First-principles data

According to r2SCAN, Zr4Cu7Al4 in Pm has a net magnetization of 0.0 μB/atom.
At the r2SCAN level, NiAgSb₂ in P3̄m1 shows a computed electronic band gap of 0.0 eV.
At the PBE level, the (111) surface of Sc3Re in Fm-3m (remark: perhaps lowered by a distortion) shows a surface energy per unit area of 1.0 J/m^2.
According to r2SCAN+U, a neutral O vacancy in Sr2MnTeO6 in P21/c (O-rich) has a ΔEf of 3.7 eV.